Crystal, Symmetry, Method, Spectral extent of optical hyperbolicity [eV], Average imaginary part of the interband relative permittivity (800–2500 nm)
LaAg, Cmcm, DFT-r2SCAN, 0.00, 41
Li6Au5Zn, "C2/m, no. 12", DFT-r2SCAN, 0.00, 35
Sc3Cu2Au, "P4/mmm, no. 123", DFT-r2SCAN, 0.00, 22
Rh5In2As, Pbam, DFT-r2SCAN, 0.00, 45
Ca2Pt4GaGe3, "P-4m2, no. 115", DFT-r2SCAN, 0.00, 42
SrMgPtAg, "R3m, no. 160", DFT-r2SCAN, 0.00, 30
CaIrZnAl, "Amm2, no. 38", DFT-r2SCAN, 0.00, 42
Cu2CoGa, "P4/mmm, no. 123", DFT-r2SCAN, 0.00, 17
TaVRh, "P4mm, no. 99", DFT-r2SCAN, 0.00, 48
MgPdSi, P21/c, DFT-r2SCAN, 0.00, 37
Sc2Rh5AgB2, P4/mbm, DFT-r2SCAN, 0.00, 27
Hf12TiAl3, "P4/mmm, no. 123", DFT-r2SCAN, 0.00, 53
Au7Ga3Sn, "C2/m, no. 12", DFT-r2SCAN, 0.00, 50
LaMg11Ni, C2/m, DFT-r2SCAN, 0.00, 53
CaPtInGa, "Cmc21, no. 36", DFT-r2SCAN, 0.00, 26
Ba3Ni2Sn7, "Cmmm, no. 65", DFT-r2SCAN, 0.00, 32
Mg8Pd2Au, "Immm, no. 71", DFT-r2SCAN, 0.00, 50
MgPd4GaAl2, R-3m, DFT-r2SCAN, 0.00, 14
BaZn6Ga12, "R-3m, no. 166", DFT-r2SCAN, 0.00, 101
Ca2CuAu3Zn4, P-4m2, DFT-r2SCAN, 0.00, 47
Y2TeSe, P63/mmc, r²SCAN+rVV10, 0.00, 30
Sr2Zn4In3Ga, "P-4m2, no. 115", DFT-r2SCAN, 0.00, 24
Sr2Rh4PdSb3, "P-4m2, no. 115", DFT-r2SCAN, 0.00, 30
ZrAs2Se, "P4mm, no. 99", r²SCAN+rVV10, 0.78, 27
Sc3Nb, "I4/mmm, no. 139", DFT-r2SCAN, 0.00, 51
V3WMo, C2/m, DFT-r2SCAN, 0.00, 43
BaPtAgIn, R3m, DFT-r2SCAN, 0.00, 25
Sr2LaAl2O7, "I4/mmm, no. 139", DFT-r2SCAN, 0.00, 3.8
Ca2Ni3CuSb4, P-4m2, DFT-r2SCAN, 0.00, 27
In5Sn, "C2/m, no. 12", DFT-r2SCAN, 0.00, 37
Ag2Zn4Ga5, "C2/m, no. 12", DFT-r2SCAN, 0.00, 91
Ag3ZnGa6, "P-3m1, no. 164", DFT-r2SCAN, 0.00, 74